Computed values

VPt₈ intermetallic (I4/mmm) by DFT-PBEsol → density of states within about 0.4 eV of the Fermi level 1.015 states/eV per atom
PbSnGa₂Pt₂Ba₂Ge₂ (C2) by DFT (LDA) → density of states within about 0.4 eV of the Fermi level 0.383 states/eV per atom